DD-r2SCANH run on RbMgCl3 [Pm-3m], -0.5% biaxial strain in the (110) plane finished: calculated direct band gap = 8.307 eV
HSE06+D3 run on ZrS2Br2 [C2/m], biaxial ε∥ = +2%, (001) plane finished: calculated direct band gap = 2.404 eV, energy difference ΔE with respect to the unstrained lattice = 5.097 meV/atom, average in-plane stress (σxx + σyy)/2 (tensile > 0) = 1.542 GPa